Computed values

Within rev-vdW-DF2, the cyclic adsorbate cyclo[CH₂CH₂CH₂CHCHCH] on a Mo(110) slab is found to have a minimum bond length from adsorbed-species carbon to surface molybdenum of 2.15 angstrom, a minimum bond length from adsorbed-species hydrogen to surface molybdenum of 2.15 angstrom and a largest C-C bond length inside the adsorbate of 1.54 angstrom.